Calculated properties

[r2SCAN+D4] Cd4Se3S (#215): softest optical mode frequency at q = 0 (negative if unstable) = 43.65 1/cm
[r²SCAN] Co3IrGeSi3 (#146), at 10 GPa: softest optical mode frequency at q = 0 (negative if unstable) = 155.5 1/cm
[GGA-PBEsol] spinel cadmium gallium oxide: softest optical mode frequency at q = 0 (negative if unstable) = 129.6 1/cm
[PET-OMat-S (machine-learned potential)] L12 Cu3Pd (#221), -1% biaxial strain in the (001) plane: softest optical mode frequency at q = 0 (negative if unstable) = 142.3 1/cm
[PET-OMat-S (machine-learned potential)] Hf2ZrGe2O10 (R3m): softest optical mode frequency at q = 0 (negative if unstable) = 46.50 1/cm
[MACE-MPA-0 (machine-learned potential)] PtCo2RuSi8 (#10): softest optical mode frequency at q = 0 (negative if unstable) = 46.95 1/cm
[GGA-PBEsol] SnSiO4 (#65), -2% biaxial strain in the (001) plane: softest optical mode frequency at q = 0 (negative if unstable) = 120.5 1/cm, one-third of the trace of the high-frequency dielectric tensor = 4.008
[GGA-PBEsol] C54 titanium disilicide (#70), at 12 GPa: softest optical mode frequency at q = 0 (negative if unstable) = 205.8 1/cm
[GGA-PBEsol] ZrSiN2O (Cc): softest optical mode frequency at q = 0 (negative if unstable) = 117.8 1/cm
[PET-OMat-S (machine-learned potential)] MoNi2Cu (P-6m2): softest optical mode frequency at q = 0 (negative if unstable) = 96.90 1/cm
[GGA-PBEsol] alpha-tungsten silicide, -0.5% biaxial strain in the (001) plane: softest optical mode frequency at q = 0 (negative if unstable) = 268.1 1/cm
[r²SCAN] InHg (#166), -1.2% biaxial strain in the (0001) plane (remark: doubtful: the k-mesh, or the interpolation on it, may be too coarse): softest optical mode frequency at q = 0 (negative if unstable) = 60.65 1/cm
[PBE+D3(BJ)] InGaSeTe (R3m): softest optical mode frequency at q = 0 (negative if unstable) = 40.96 1/cm
[GGA-PBEsol] WNb (#65), -1.5% uniaxial strain along [010]: softest optical mode frequency at q = 0 (negative if unstable) = 163.1 1/cm
[PET-OMAD-S (machine-learned potential)] InAlNSb (P3m1): softest optical mode frequency at q = 0 (negative if unstable) = 54.49 1/cm
[GGA-PBEsol] germanium(IV) selenide (#122), +4.5% uniaxial strain along [001]: softest optical mode frequency at q = 0 (negative if unstable) = 37.47 1/cm
[r²SCAN] K2HF (#123), +2% biaxial strain in the (110) plane: softest optical mode frequency at q = 0 (negative if unstable) = 88.87 1/cm, one-third of the trace of the high-frequency dielectric tensor = 2.223, orientationally averaged refractive index in the long-wavelength limit = 1.491
[GGA-PBE] half-Heusler YPdBi (F-43m), +1% uniaxial strain along [110]: softest optical mode frequency at q = 0 (negative if unstable) = 119.2 1/cm
[PET-OMat-S (machine-learned potential)] elemental sulfur (#154): softest optical mode frequency at q = 0 (negative if unstable) = 26.68 1/cm
[PET-OMat-S (machine-learned potential)] VAlMg2O6 (#9): softest optical mode frequency at q = 0 (negative if unstable) = 86.28 1/cm
[PET-OMat-S (machine-learned potential)] Ta2WSi3 (Cmcm): softest optical mode frequency at q = 0 (negative if unstable) = -59.90 1/cm
[SevenNet-0 (machine-learned potential)] TiPbO2Te (#123): softest optical mode frequency at q = 0 (negative if unstable) = -498.9 1/cm
[GGA-PBE] orthorhombic iron disulphide, +3% biaxial strain in the (001) plane, other dimensions held: softest optical mode frequency at q = 0 (negative if unstable) = 190.0 1/cm
[SevenNet-l3i5 (machine-learned potential)] AlFe3O6 (#146): softest optical mode frequency at q = 0 (negative if unstable) = 169.2 1/cm